Calculated properties

V_O + N near the interface of a-HfO2 on a-SiO2, 2.7 Å into the amorphous HfO2 from interface 1 | r²SCAN (remark: one site in one model; includes a wider rearrangement of the stack; a lower structure may be missing; the defect moves or rebonds away from this site; not checked against measurements) | E_bind of N (isolated-atom reference, positive = stable against loss of the atom), same charge +2 with and without the atom 1.47 eV